Within DFT (r2SCAN), sodium yttrium orthosilicate (space group Pnma, no. 62) (temperature: 300 K) is found to have a third-order force as a percentage of the second-order force for classical thermal displacements of 15, a percent 4-phonon contribution to τ⁻¹ of heat-carrying phonons of 6 and a percentage of κ_lat carried by phonon coherences of 7.
Ni2In3 (space group P-3m1) (at 600 K) was studied in DFT (r2SCAN), where its third-order force as a percentage of the second-order force for classical thermal displacements equals 28, its percent 4-phonon contribution to τ⁻¹ of heat-carrying phonons equals 13 and its percentage of κ_lat carried by phonon coherences equals 13.